Computed values

hybrid DFT (HSE06) run on MnInGa2O6 (space group P-1) finished: E_form = -1.85 eV atom⁻¹
DFT (r2SCAN) run on Cu3Hg2Al2 (space group I4/mmm) finished: E_form = 0.00 eV atom⁻¹
DFT (r2SCAN) run on tetragonal holmium digermanate finished: E_form = -2.88 eV atom⁻¹
DFT (r2SCAN) run on Sc2TiWN4 (space group Pmmn) finished: E_form = -1.73 eV atom⁻¹
DFT (r2SCAN) run on Pt10As3Te17 (space group Cm), NSP calculation finished: E_form = -0.40 eV atom⁻¹
r²SCAN+rVV10 run on In5As3Te2 (space group P3m1) finished: E_form = -0.33 eV atom⁻¹
DFT (r2SCAN) run on strontium borophosphate (space group P3121) finished: E_form = -2.91 eV atom⁻¹
r²SCAN+rVV10 run on NaSiSe2 (space group P2/c) finished: E_form = -0.85 eV atom⁻¹